Computed values

Task: estimate the spin-polarized r2SCAN+rVV10 on geometries relaxed without spin result for a shorted capacitor of tetragonal (P4mm) BaTiO3 (001) between Rh-ended RhAl(001) electrodes (16 cation planes thick, ending in TiO2 below and BaO above, CsCl-type RhAl strained to fit the film, abrupt single-domain model, polarized toward the top interface) (remark: the same calculation in HSE06 missed its lab check; the electrode is strained by up to 5.7%).
Answer: E_C − E_F at the interface that the polarisation points away from 0.32 eV, electron barrier height for polarization directed toward the interface 0.46 eV, hole Schottky barrier height with polarization pointing away from the interface 1.91 eV and Φ_p (P pointing toward the interface) 1.77 eV

Task: estimate the scalar-relativistic r2SCAN result for an isolated neutral Li–Tl atom pair (lowest state found, a positive value means Tl is the positive end of the dipole).
Answer: electric dipole moment μ(r = 0.4 Å) -0.86 D, electric dipole moment μ(r = 0.45 Å) -0.81 D, electric dipole moment μ(r = 0.5 Å) -0.84 D, electric dipole moment μ(r = 0.6 Å) -1.29 D, electric dipole moment μ(r = 0.7 Å) -2.29 D and electric dipole moment μ(r = 0.8 Å) -3.16 D

Task: estimate the r2SCAN+rVV10 result for a free-standing (111) film of 5 cation layers cut from monoclinic (P21/c) Hf0.5Zr0.5O2 (Hf and Zr in alternate planes, with 2 × (O replaced by 2 F) on each face per 49 Å² cell) (remark: not checked against measurements).
Answer: layer-resolved ECoN, cation layer 1 from the higher-E_vac surface 6.1, layer-resolved ECoN, cation layer 2 from the higher-E_vac surface 6.6, layer-resolved ECoN, cation layer 3 from the higher-E_vac surface 6.8, layer-resolved ECoN, cation layer 4 from the higher-E_vac surface 6.6 and layer-resolved ECoN, cation layer 5 from the higher-E_vac surface 6.0

Q: What does RPBE//rev-vdW-DF2 give for the reaction Ti(cyclo[CCHCHCHCHCH])(C6H6)* → Ti(C6H6)* + cyclo[CCHCHCHCHCH]* on Si-terminated C54-TiSi2(111) (remark: this method puts whole depositions too far uphill)?
A: The ΔE_rxn (species adsorbed separately) is -1.14 eV.

Q: What does PBEsol on r2SCAN+rVV10 geometries give for a free-standing wurtzite (P6_3mc) ZnO(11-20) slab with 11 cation layers (bare surfaces) (remark: not checked against measurements)?
A: The specific surface energy (mean of both faces) is 1.05 J/m^2, the formation energy E_f with respect to bulk wurtzite (P63mc) is 172.8 meV per cation and the abs(E_vac(top face) − E_vac(bottom face)) is 0.00 eV.

Task: estimate the r2SCAN-D4//ωB97X-D3(BJ) result for the electron-attachment-induced dissociation of vapor-phase SiH2=NH into SiH2N⁻ and neutral H (parent molecule: silanimine) (remark: not checked against measurements).
Answer: E_th (thermochemical, 0 K) 2.82 eV

Task: estimate the r2SCAN+rVV10 result for a loss peak (mostly the O-H stretch of weakly hydrogen-bonded OH bonded to Si) in the infrared difference spectrum (after less before, reacting groups only, field normal to the surface, 20 cm-1 line width) of the step O-H* + Mo(NtBu)2(NMe2)2 → O-Mo(NtBu)2(NMe2)* + HNMe2 on alpha-cristobalite SiO2 (101) surface carrying 4.9 × 10¹⁴ single silanols/cm² (cell covering 1.6 square nanometres) (remark: such values missed their lab check in r2SCAN+rVV10; the product may have lower forms).
Answer: harmonic wavenumber 3697 cm^-1

Task: estimate the r2SCAN+rVV10 result for vacancy-compensated Gd-doped HfO2 (monoclinic, P21/c) with 12.5% Gd on cation sites and 3.12% vacancies on O sites (film constrained in plane to the (111) net of the polar phase, biaxially strained by +2%, own lowest-energy orientation, alloy modeled by one Hf28Gd4O62 SQS).
Answer: V per cation 34.19 Å3 and average in-plane normal stress, (σ_1 + σ_2)/2, tension positive -2.2 GPa

Task: estimate the HSE06 + one-dimensional multiphonon theory result for a nearest-neighbor Sn_Ga–V_O pair in InGaZnO4 (P2/m) (ordered-cation cell, O site, neighbours 1 Ga + 3 In, d_avg = 2.15 Å, M = 0 μB (q = +3), M = 1 μB (q = +2), metastable at q = +2) (remark: one charge is never the lowest (negative U); the pair isn't bound at some charges; one vibration describes it poorly; from an extrapolated curve; near or past the s-wave limit, so it only shows fast capture; such values missed their lab check badly, and real capture can be far faster).
Answer: direct multiphonon-emission cross section for conduction-band electron capture at 300 K, q = +3 1.7e-11 cm², direct multiphonon-emission cross section for conduction-band electron capture at 150 K, q = +3 3.2e-11 cm², direct multiphonon-emission cross section for conduction-band electron capture at 450 K, q = +3 1.1e-11 cm², direct multiphonon electron capture coefficient at 300 K for the defect in charge state +3 0.00040 cm³/s and local Arrhenius activation energy of the electron-capture cross-section σ_n at about 300 K, trap charge +3 before capture -0.02 eV

Q: What does RPBE on r2SCAN geometries give for Mo_i in TiB2 (P6/mmm) (remark: not checked against measurements; may not be converged with the cell's size; it pushes an atom of Ti off its site)?
A: The dissolution energy of Mo, referenced to bulk Mo is 12.40 eV.

Task: estimate the rev-vdW-DF2 result for the reaction Ti(N(CH3)2)2* → Ti(CH3NCH2)(N(CH3)2)* + H* on Si-terminated TiSi(210) (axes b < c < a) (remark: this method puts whole depositions too far uphill).
Answer: ΔE_rxn (species adsorbed separately) 0.11 eV

Q: What does r2SCAN+rVV10 give for the reaction Ga* + F* + SiH4(g) → GaH* + SiH3F(g) at a top Ga atom (originally bonded to 3 F and 2 O) on fluorinated β-Ga2O3(010) with 11.6 F/nm² (simulation cell with a 1.37 nm² cross-section parallel to the surface) (remark: not checked against measurements; a state may be metastable; the surface is metastable, as it has a lower form)?
A: The reaction energy ΔE for taking up the ligand is -0.26 eV.

Task: estimate the ωB97M-V//ωB97X-D3(BJ) result for the gas-phase dissociative ionization e⁻ + HfCl4(OMe2) → HfCl4⁺ + Me2O + 2 e⁻ (remark: not checked against measurements).
Answer: E_th (thermochemical, 0 K) 12.20 eV

Q: What does optB88-vdW//r2SCAN+rVV10 give for the reaction [C5H7O2]* + Ru(tmm)(CO)3 → [C5H7O2]Ru(tmm)(CO)2* + CO (Ru(tmm)(CO)3 = tricarbonyl(trimethylenemethane)ruthenium) at a full inhibitor layer of acetylacetone (enol) (bound by Hacac → C5H7O2* + ½ H2; 2.5 per nm²), less one molecule per cell, on bare Ru(0001) slab (cell footprint 1.57 nm²) (remark: not checked against measurements; the top may be a constrained point on the way into the layer)?
A: The E_TS relative to the separated reactants is 0.20 eV.

Task: estimate the HSE06 at r2SCAN's lattice result for a nearest-neighbor Ga_In–O_i pair in bixbyite In2O3 (Ia-3) (C1-symmetric defect with net charge 0).
Answer: O–O bond length at the defect 1.452 Å

Task: estimate the r2SCAN-D4//ωB97X-D3(BJ) result for the loss of I⁻ from InOI on gas-phase electron attachment to leave neutral InO (remark: not checked against measurements).
Answer: E_th (thermochemical, 0 K) -0.69 eV

Task: estimate the DD-RSH-CAM result for a vanadium atom occupying a Ge lattice site in cristobalite-like GeSe2 (I-42d).
Answer: shortest V–Se bond length, q = -3 2.48 Å and V off-site displacement, q = -3 0.51 Å

Task: estimate the DFT-r2SCAN result for a Ga atom (bonded to 4 O at 1.83 to 1.92 Å) in amorphous In-Ga-Zn oxide (In:Ga:Zn = 2:2:1) (defect-free, quenched sample 3) (remark: such values missed their lab check; a learned potential made the glass).
Answer: gallium-71 quadrupolar coupling C_Q 22.8 MHz and η (EFG) 0.53

Task: estimate the RPBE result for the hcp Ru(0001) / Sc-terminated C15 Al2Sc(111) junction (layers bottom-up, 4:1 surface cells, max. strain 0.6%, close-packed directions parallel) (remark: the same calculation in r2SCAN missed its lab check; an idealized interface).
Answer: W_adh, Al2Sc on Ru 3.55 J/m^2

Task: estimate the r2SCAN+rVV10 result for tetragonal (P42/nmc) ZrO2 with uncompensated vacancies on 3.12% of the O sites (stress-free, Zr32O62 cell) (remark: this method missed its lab check).
Answer: mean static k value at fixed strain 47.7, minimum principal static dielectric constant (clamped, constant strain) 18.6, middle principal static relative permittivity at fixed strain 60.8 and ε_max^S (static, largest principal value) 63.7

Task: estimate the B2GP-PLYP-D3(BJ)//ωB97X-D3(BJ) result for the appearance of Br⁺ from gaseous PCl2Br under electron impact (co-products: PCl2 + 2 e⁻) (remark: not checked against measurements).
Answer: E_th (thermochemical, 0 K) 14.23 eV

Task: estimate the HSE06 on r2SCAN geometries result for a Ga atom (with a share of the trapped electrons; neighbours O at 1.87, 1.90 and 1.98 Å; nearest metal In at 2.75 Å; 1.54 Å from the defect) at an O vacancy (charge 0; the missing O was bonded to 1 In, 1 Ga and 1 Zn; nearest metals Ga at 1.5 Å, In at 1.7 Å, Zn at 2.0 Å, Ga at 3.1 Å and Zn at 3.5 Å) in amorphous oxide with a metal composition of In:Ga:Zn = 2:1:1 (remark: such values missed their lab check; a learned potential made the glass).
Answer: gallium-71 quadrupolar coupling C_Q 20.1 MHz and η (EFG) 0.55

Q: What does LAK + Boltzmann transport with a constant relaxation time give for Pd4S (P-421c) (cell and coordinates from the r²SCAN meta-GGA) (remark: the same calculation in r2SCAN missed its lab check on Hall coefficients for a constant mean free path; the mean Hall coefficient's sign depends on the scattering that is assumed)?
A: The ordinary low-field Hall coefficient R_H for B ∥ a at 295 K (negative for electrons) is 2.32 ×10⁻¹⁰ m³/C, the low-field ordinary Hall coefficient R_H at 295 K for B ∥ c is -5.04 ×10⁻¹⁰ m³/C and the ordinary R_H at 295 K (low-field limit, directional average, negative if electron-like) is -0.130 ×10⁻¹⁰ m³/C.

Task: estimate the r2SCAN+rVV10 result for rutile TiO2 with 1 N for O and 1 F for O in 8 formula units (lowest arrangement found, stress-free, space group Cm, the ideal rutile cell's axes a ≤ b) (remark: not checked against measurements; undoped rutile TiO2 comes out much too soft; includes local shifts around the defects).
Answer: mean Ti polar displacement along the a axis 0.012 Å, polar displacement parallel to b averaged over titanium sites 0.012 Å, polar displacement parallel to c averaged over titanium sites 0.022 Å and ionic polarization calculated from formal charges 5.8 μC/cm²

Q: What does r2SCAN with HSE06 band edges give for As on Pb's site in Pb2ZrTiO6 (R3m) (on the 3a site with 9 O neighbours at a mean 2.77 Å) (remark: the host's gap is unsure; this method missed its lab check)?
A: The transition level ε(3+/+) measured from the VBM is 0.36 eV and the transition level ε(3+/+) measured down from the CBM is 3.52 eV.

Q: What does DFT-HSE06 give for Ti_i in baddeleyite-type HfO2 (total magnetization (μB): 0 for q = 0, 1 for q = -1) (remark: the spin is unsure; a lower electronic state was found; such energies were too low in their lab check)?
A: The E_opt (vertical), electron photoionization to the conduction band from charge -1 is 1.41 eV.

Task: estimate the ωB97M-V//ωB97X-D3(BJ) result for the gas-phase silylation reaction AlH(CH3)2 + SiHCl3 → AlH(SiCl3)(CH3) + CH4 (remark: not checked against measurements).
Answer: 298 K activation enthalpy for the singlet channel measured from the separated-reactant asymptote 125.2 kJ mol⁻¹

Task: estimate the DFT-HSE06 result for SrIrP (P213) (r2SCAN structure).
Answer: specific Sharvin conductance, (001) plane 0.184 ×10¹⁵ S/m², specific Sharvin conductance, (110) plane 0.194 ×10¹⁵ S/m² and specific Sharvin conductance, (111) plane 0.207 ×10¹⁵ S/m²

Q: What does DFT-r2SCAN give for a nearest-neighbor O_C–P_C pair in 4H-SiC (P63mc) (ground-state configuration in each charge state) (remark: not checked against measurements)?
A: The lowest principal value of the force dipole tensor at defect charge q = +1, Fermi level at the top of the valence band (positive when it dilates the crystal) is 6.4 eV, the second-largest principal value of the elastic dipole tensor P_ij at q = +1 with the Fermi level at the valence band edge (positive sign for expansion) is 16.8 eV and the P_max(q = +1, E_F = E_VBM), largest eigenvalue of the elastic dipole tensor (positive = expansion) is 33.8 eV.

Task: estimate the r2SCAN with HSE06 band edges result for Nb_Ga in zinc-blende GaAs (chemical potentials referenced to the elemental phases) (remark: not checked against measurements).
Answer: formation energy for E_F in the middle of the band gap 1.69 eV and most stable charge state with the Fermi level at midgap 0.00 e

Q: What does rev-vdW-DF2 give for MoCp adsorbed on Mo(110)?
A: The shortest Mo(adsorbate)–Mo(surface) bond length is 2.40 Å, the closest C(ads)–Mo(surf) contact is 2.17 Å, the adsorbate Mo–C bond length is 2.57 Å and the maximum C-C bond length within the adsorbate is 1.49 Å.

Task: estimate the DFT (LDA) result for Hf0.5Zr0.5O2 with tungsten on 6.25% of its cation sites and charge-compensating vacancies on 3.12% of its cation sites, in the polar orthorhombic Pca2_1 phase (stress-free, Zr15Hf14W2O64 SQS supercell, one configuration) (remark: not checked against measurements).
Answer: VRH bulk modulus 209 GPa and Hill shear modulus, G_H 106 GPa